Formula & Symmetry & Case & Method & Remark & Ionization energy [eV] \\
\hline
WO3 & P212121 & (001) surface, ending in O over WO2, from the bulk band edges & r2SCAN & - & 8.3 \\
Ba1 Cu1 O7 P2(001) slab & P-1, #2 & BaO termination above PO$_2$, from the bulk band edges & r2SCAN & - & 5.7 \\
Hf3 O8 Ti1(001) slab & I-42m, #121 & 2 O termination above 2 Hf, from the bulk band edges & r2SCAN & - & 8.1 \\
alpha-Cu2P2O7 & C2/c & (110) surface, ending in 3 O over Cu, from the bulk band edges & HSE06 & - & 8.1 \\
O4 Pb1 Zr1(112) slab & I4$_1$/a, #88 & 2 O termination above O, from the bulk band edges & HSE06 & - & 8.0 \\
thiospinel CoRh$_2$S$_4$(311) slab & Fd-3m, #227 & 3 S termination above S, from the bulk band edges & r2SCAN & - & 5.6 \\
Ca2 Mn1 O6 Ta1(12-1) slab & P2$_1$/m, #11 & a half-occupied layer of O termination above a half-occupied layer of O and 2 O, from the bulk band edges & r2SCAN+U & - & 6.0 \\
C$_8$H$_{16}$FeN$_4$Na$_2$O$_4$S$_2$(100) slab & P2$_1$/c, #14 & a half-occupied layer of Na termination above 2 H, from the bulk band edges & HSE06 & - & 6.3 \\
BeBr2 & Ibam & (120) surface, ending in Br over Be2Br2, from the bulk band edges & HSE06 & - & 7.8 \\
clinopyroxene NaMnGe$_2$O$_6$(11-1) slab & - & NaO termination above Ge, from the bulk band edges & r2SCAN+U & - & 6.2 \\
Zn4MnTe5 & Cm & (30-2) surface, ending in Zn4MnTe5 over Zn4MnTe5, from the bulk band edges & HSE06 & - & 5.7 \\
Ag3 Nb1 S2 Se2(110) slab & Cmm2, #35 & a half-occupied layer of Ag termination above Se, from the bulk band edges & HSE06 & - & 4.9 \\
Ba1 Cu1 Te3 Y1(011) slab & Cmcm, #63 & Cu termination above Te, from the bulk band edges & HSE06 & - & 5.3 \\
Bi2 Mn1 Se4(001) slab & C2/m, #12 & Se termination above Bi, from the bulk band edges & HSE06 & - & 5.2 \\
Mg2Cd2TeSe3 & C2 & (001) surface, ending in half a plane of Te over Cd, from the bulk band edges & HSE06 & - & 7.0 \\
ilmenite NiTiO3 & R-3 & (01-12) surface, ending in O over O and NiTi, from the bulk band edges & HSE06 & - & 7.3 \\
K2Y4Cu4Se9 & C2/m & (001) surface, ending in KCu over Se, from the bulk band edges & r2SCAN & - & 4.2 \\
Cu1 Fe1 O5 P1(001) slab & Pnma, #62 & 2 O termination above Fe, from the bulk band edges & HSE06 & - & 7.6 \\
tuite (Ca$_3$(PO$_4$)$_2$) & - & (01-12) surface, O termination above Ca, O and P, from the bulk band edges & HSE06 & - & 7.9 \\
Ag1 Ga1 S4 Zn2(110) slab & I-42m, #121 & AgGaS$_2$ termination above S, from the bulk band edges & r2SCAN & - & 6.1 \\
GdVO4 & I41/amd & (101) surface, ending in Gd over 2 O, from the bulk band edges & r2SCAN & - & 6.0 \\
Cu1 F7 Ru1(101) slab & Imma, #74 & F termination above Cu, from the bulk band edges & r2SCAN & - & 8.8 \\
Co1 Cr4 Ni1 S8(100) slab & F-43m, #216 & Ni termination above Cr$_2$S$_4$, from the bulk band edges & r2SCAN & - & 5.5 \\
RbNdW2O8 & C2/c & (110) surface, ending in O over 2 O, from the bulk band edges & r2SCAN & 4f levels left out & 7.5 \\